Simulation summary

orthorhombic In3AsSb2 (#44), +1.5% (001) biaxial strain | PET-OMAD-S (machine-learned potential) (remark: without LO-TO splitting) | highest Γ-point phonon frequency: 204 cm-1
cubic ordered Si0.5Sn0.5 (#221), at 2 GPa | DFT-PBEsol | DOS near E_F (about ±0.2 eV): 0.508 states/eV per atom | average electron speed at the Fermi level: 15.08 10⁵ m/s | ΔH relative to I-4m2: 92.44 meV per atom
rhombohedral HfSn3S8 (#166) | BLYP | volume: 26.6 A^3/atom
α-quartz silica, +1% equibiaxial strain in (0001), other strain components zero | DFT-PBE | strain energy per atom: 0.719 meV per atom | average in-plane stress (σ_xx + σ_yy)/2 (tensile > 0): 0.852 GPa
Pb2ZnSe3 (P3m1) | MACE-MPA-0 (machine-learned potential) | ΔE_f: -0.48 eV per atom
rhombohedral ordered Ga0.5Al0.5N (#160), +1% (0001) biaxial strain | DFT (LDA) | volume: 10.9 A^3/atom
WS2, sheet, -0.75% biaxial strain in its plane | DFT-HSE06 | computed band gap: 2.40 eV
tetragonal PtNi2 (#139), under uniaxial strain of +1.6% in the [110] direction | DFT-PBE | lattice parameter a: 2.701 Å | c-axis lattice parameter: 10.42 Å | density: 13.65 g/cm³ | mean nearest-neighbour (NN) spacing: 2.514 Å | minimum first-shell coordination distance d_min of Ni: 2.458 Å | largest Ni–ligand distance in the first coordination shell: 2.701 Å